Simulation summary

At the r²SCAN level, Cd3HgSe2STe in No. 8 shows a hole mass (harmonic mean over directions) of 0.182 m_e, a highest zone-centre vibration of the computed cell of 250.3 cm⁻¹ and an energy of mixing from Cd3HgSe3Te and Cd3HgS3Te in the Cm structure of 0.531 meV/atom.
According to r2SCAN+D3(BJ), ZrTiSnS6 (zirconium titanium tin sulfide) in No. 8 has a hole mass (harmonic mean over directions) of 0.930 m_e.
According to mTASK, TlGeI3 in No. 148 has a hole mass (harmonic mean over directions) of 0.419 m_e.
According to GGA-PBEsol, Ba3La4Se9 in R3 (remark: doubtful) has a hole mass (harmonic mean over directions) of 1.803 m_e.
At the r²SCAN level, Tl2SrPb2Se4 in C2/m (remark: doubtful) shows a hole mass (harmonic mean over directions) of 0.604 m_e.
According to GGA-PBEsol, Au2B2STe2Se in No. 5 has a hole mass (harmonic mean over directions) of 0.573 m_e.
At the BEEF-vdW level, CsTlCu2Cl4 (cesium thallium copper chloride) in No. 23 shows a hole mass (harmonic mean over directions) of 2.473 m_e.
According to r2SCAN+D3(BJ)-ATM, K2CdSnS4 (potassium cadmium tin sulfide) in No. 82 has a hole mass (harmonic mean over directions) of 0.851 m_e.
According to r2SCAN+rVV10, Zr4Fe2Pt2Bi3Sb in No. 5 has a hole mass (harmonic mean over directions) of 1.147 m_e.
At the GGA-PBEsol level, Ca2InO3Cl in P4/nmm shows a hole mass (harmonic mean over directions) of 0.862 m_e.
At the r²SCAN level, InHgF3 (indium mercury fluoride) in No. 221 (remark: doubtful) shows a hole mass (harmonic mean over directions) of 0.837 m_e.
At the rev-vdW-DF2 level, Al2TeSe in R3m shows a hole mass (harmonic mean over directions) of 0.332 m_e, a shear modulus (Hill average) of 15.77 GPa, a Young's modulus (Hill average) of 39.41 GPa, an elastic constant C11 of 78.74 GPa and an elastic constant C12 of 20.33 GPa.
At the HLE17 level, InAsS4 in No. 82 shows a hole mass (harmonic mean over directions) of 1.319 m_e.
According to rVV10, HSbS2 in No. 12 (remark: doubtful) has a hole mass (harmonic mean over directions) of 1.030 m_e.
According to LAK, CsLiS (cesium lithium sulfide) in No. 129 (remark: doubtful) has a hole mass (harmonic mean over directions) of 1.426 m_e.
At the GGA-PBEsol level, Zn4SSeTe2 in I-42m shows a hole mass (harmonic mean over directions) of 0.211 m_e, a shear modulus (Hill average) of 26.97 GPa, a Young's modulus (Hill average) of 70.22 GPa, an elastic constant C11 of 82.72 GPa, an elastic constant C12 of 47.88 GPa and an elastic constant C13 of 47.38 GPa.